Calculated properties

rVV10 gives a sheet of NbSn3S8 (P2/m) (2 layers) a workfunction of 5.91 eV.
DFT-PBEsol gives the (10-10) facet of BaIrGa2 (R-3m) (12.3 Å slab) a surface energy per unit area of 1.17 J/m^2.
DFT-PBEsol predicts that the (100) facet of Fr5AuBr4 (I4/mmm) (5.2 Å slab) has an E_vac − E_CBM of 1.59 eV.
DFT-PBEsol gives the neutral Fe vacancy (V_Fe) (next to 8 Fe) in Fe5Co2Ni (I4/mmm) (32 atoms per supercell) a near-Fermi-level density of states (DOS, window half-width ≈ 0.4 eV) of 0.894 states/eV per atom, a spin polarisation in the vicinity of the Fermi level of -57.96 %, a M_tot per cell of 67.26 μ_B and a highest spin magnetic moment among all atomic sites of 2.788 μ_B.
RS-DDH predicts that gittinsite (CaZrSi2O7) has a computed largest gap near EF of 7.760 eV and a computed gap between the highest occupied and lowest unoccupied levels of 7.760 eV.
r2SCAN+rVV10 gives Na4AgI5 (R-3m) a formation enthalpy of -1.42 eV atom⁻¹.
r2SCAN+D3(BJ) predicts that Bi7SbO4S8 (I4mm) has a computed bandgap of 1.00 eV.
r2SCAN+D3(BJ) predicts that the neutral Ca vacancy (V_Ca) in CaMgF4 (C2/c) (24 atoms per supercell, pure elements as reference) (remark: doubtful: it includes the strain energy of another functional's geometry) has an E_f of 14.83 eV.
DFT-r2SCAN predicts that I substituting for Se (I_Se) in a sheet of Bi2S2Se (1 in every 7 substituted) has a unit cell dimension a of 4.116 angstrom, a thickness d from the bottommost to the topmost atom of 6.800 angstrom, a doped-site bond distance d_avg, averaged over the 6 nearest neighbours of 3.301 angstrom and a change in the in-plane area per atom of 1.880 %.
DFT (LDA) predicts that a neutral Pd-on-S antisite (site 2 of 3) in PdNb2S6 (C2/m) (27-atom cell, from the pure elements) (remark: doubtful: it includes the strain energy of another functional's geometry) has an E_f of 2.18 eV.
DFT-HSE06 gives the (11-20) facet of Ru (R-3m) (6.7 Å slab) a workfunction of 4.52 eV. Measurements on Ru (hcp, P63/mmc) find a work function of 4.52 eV (photoelectric).
DFT-HSE06 predicts that the neutral In vacancy (V_In) (site 4 of 4) in In4GaAl3N8 (Pm) (32 atoms per supercell) has a computed largest gap near EF of 0.390 eV, a computed gap between the highest occupied and lowest unoccupied levels of 0.390 eV, a M_tot per cell of 3 μ_B and a highest spin magnetic moment among all atomic sites of 0.630 μ_B.
MACE-MPA-0 (machine-learned potential) gives the (001) facet of NiCu3 (Pmmn) (12.9 Å slab) a surface energy per unit area of 1.41 J/m^2.
r2SCAN+rVV10 gives the (001) surface of RbSb (P212121) (19.1 Å film) an ionisation energy of 2.27 eV.
DFT-HSE06 predicts that the (11-20) facet of SrNiH6 (R-3m) (11.6 Å slab) has an E_vac − E_CBM of 3.31 eV.
BEEF-vdW gives SrLaCu2Ga12 (I4/mmm) a near-Fermi-level density of states (DOS, window half-width ≈ 0.4 eV) of 0.265 states/eV per atom.
r2SCAN+SOC predicts that Hf4IrAs (P4/mcc) has a near-Fermi-level density of states (DOS, window half-width ≈ 0.4 eV) of 0.784 states/eV per atom.
DFT-r2SCAN gives the (110) facet of Pb3Sn2SeTe4 (I4/mmm) (9.5 Å slab) a computed lowest direct bandgap of 0.661 eV.
DFT-r2SCAN gives Cu2AgAuGa4O8 (C2/m) a cell volume per atom of 11.4 A^3/atom.
HSE03 predicts that the (10-11) facet of Ta5Nb2Co6 (R-3m) (8.4 Å slab) has a near-Fermi-level density of states (DOS, window half-width ≈ 0.2 eV) of 0.905 states/eV per atom.
r2SCAN+rVV10 gives Co substituting for Hg (Co_Hg) in tiemannite (HgSe) (3.7% Co substitution) (remark: doubtful: the moment doesn't fit the electron count, so bands are partly filled on this k-mesh) a M_tot per cell of 2.75 μ_B and a highest spin magnetic moment among all atomic sites of 2.386 μ_B.
DFT-PBEsol predicts that CoAl (P3m1) has a net magnetic moment μ of 0.48 μB per atom.
DFT-HSE06 gives SrCdCr2O8 (I-4m2) a computed bandgap of 3.85 eV.
r2SCAN+SOC predicts that a neutral Zn vacancy (site 1 of 7) in Au3Zn13 (Amm2) (32-atom cell) has a near-Fermi-level density of states (DOS, window half-width ≈ 0.4 eV) of 0.272 states/eV per atom.
DFT-r2SCAN gives the neutral Zr vacancy (V_Zr) (6-fold site) in Zr3C2Sn MAX phase (36 atoms per supercell, pure elements as reference) an E_f of 7.12 eV.
r2SCAN+D3(BJ) gives As substituting for S (As_S) (site 1 of 4) in ZrTaMo2S8 (P-6m2) (1 in every 32 substituted) a substitution energy E_sub of 2.69 eV.
optB88-vdW gives the (001) surface of Ti3Ga (Pmmn) (10.2 Å film) (remark: doubtful: it includes the strain energy of another functional's geometry) a surface energy per unit area of 1.94 J/m^2.
DFT-r2SCAN predicts that a neutral Ba vacancy in Ba2PdZn3Ga4 (P-4m2) (30-atom cell, from the pure elements) has an E_f of 3.29 eV.
DFT-PBEsol predicts that a (11-20)-oriented slab of SrAl2H2 (~14 Å thick, outermost H replaced by Cl) has a thickness d from the bottommost to the topmost atom of 14.88 angstrom and a substituent–host NN distance in the slab of 2.221 angstrom.
DFT-PBEsol gives the neutral Cu vacancy (V_Cu) in Li5CuO4 (C2/m) (40 atoms per supercell) a M_tot per cell of 3 μ_B and a highest spin magnetic moment among all atomic sites of 0.545 μ_B.
DFT-PBEsol predicts that Ti2W2AlC3 (P-6m2) has an elastic stiffness constant C33 of 377.2 GPa, an elastic stiffness constant C44 of 137.8 GPa and a ν_VRH of 0.244.
DFT-PBEsol predicts that NbWMoCo5 (Amm2) has a unit cell dimension a of 4.172 angstrom, a b of 5.190 angstrom and a c-axis length of 8.982 angstrom.